Simulation summary

compound  space group  case  method  remark  ΔE_sub [eV]
Pd6CuBi  P4/mmm  antimony incorporated on the bismuth sublattice (Sb_Bi), sublattice concentration 1/4  rev-vdW-DF2  doubtful: it includes the strain energy of another functional's geometry  -0.48
monoclinic Ga2S3  Cc  Pb substituting for Ga (site 2 of 2), 1 in 12  DFT (PBEsol)  -  2.05
Cd3Se2Te  Imm2  bismuth incorporated on the selenium sublattice (Bi_Se), sublattice concentration 1/10  DFT-LDA  doubtful: it includes the strain energy of another functional's geometry  2.27
HfCrSi  Pnma  vanadium incorporated on the hafnium sublattice, sublattice concentration 1/8  HSE06 hybrid DFT  -  1.16
Sn2Si5  P1  Al substituting for Si (site 10 of 10), 1 in 20  r2SCAN meta-GGA  -  0.21
Hf5Si3  P63/mcm  lithium incorporated on the silicon sublattice (Li_Si), sublattice concentration 1/12  MACE-MPA-0 (machine-learned potential)  -  3.02
wurtzite AlN  P63mc  Li substituting for Al, 1 in 36  vdW-DF-cx  doubtful: it includes the strain energy of another functional's geometry  5.90
GdFeO3-type YTiO3  -  chlorine incorporated on the oxygen sublattice (Cl_O) (5-fold site), sublattice concentration 1/24  vdW-DF2  doubtful: it includes the strain energy of another functional's geometry  4.99
2H-TaSe2  P63/mmc  Ru substituting for Ta, 1 in 8  r2SCAN+D3(BJ)  doubtful: the cells may be in different spin or electronic states, so their differences needn't come from the stated change  0.59
Nb3V2C2N3  P3m1  Ta substituting for Nb (site 1 of 3), 1 in 12  r2SCAN meta-GGA  -  -0.06
In3Ga3P2As4  P3m1  Cd substituting for In (next to 4 P), 1 in 9  r2SCAN meta-GGA  -  0.99
Y12Ni6Sn  Im-3  silver incorporated on the nickel sublattice (Ag_Ni), sublattice concentration 1/12  r2SCAN+rVV10  -  0.50
Sc4Sb3Se  Cmmm  tin incorporated on the antimony sublattice (Sn_Sb) (site 1 of 2), sublattice concentration 1/12  r2SCAN meta-GGA  -  0.95
Y3CuAl3  P-1  gallium incorporated on the aluminum sublattice (Ga_Al) (next to 2 Al), sublattice concentration 1/12  r2SCAN meta-GGA  -  -0.66
SnGe11  Pm  P substituting for Ge (site 1 of 11), 1 in 44  WC  doubtful: it includes the strain energy of another functional's geometry  0.40
Ta2MoN3  P-6m2  arsenic incorporated on the nitrogen sublattice (As_N) (next to 6 Ta), sublattice concentration 1/12  r2SCAN+rVV10+SOC  -  5.43